- KMnF₄ (potassium tetrafluoromanganate(III)) (P2₁/c), element: K: r²SCAN+U energy above hull after full K removal 43 meV/atom